DFT results

Formula  Case  Method  Remark  Potential energy (relative to the slab at rest and the projectile far away) [eV]
W(110) surface, bare before 7.1 Cl per nm² were added  one impact of a neutral 25 eV Ar atom, incident along the normal, aimed at a point 0.1 Å from the highest atom, which is Cl, on a line that passes 0.08 Å from Cl 1.9 Å above the top and 1.30 Å from W 0.1 Å below the top, slab at 0 K, at the moment of the greatest force on the projectile  r2SCAN  not checked against measurements; one trajectory, not a mean  12.53